First-principles data

InGaZnO4 in a low-density amorphous state at 4.75 g/cm³, In atom (bonded to 5 O at 2.06 to 2.25 Å), pristine, quenched model 3 | LAK on r2SCAN geometries (remark: such values missed their lab check, which had only other elements; a learned potential made the glass) | ¹¹⁵In C_Q 303 MHz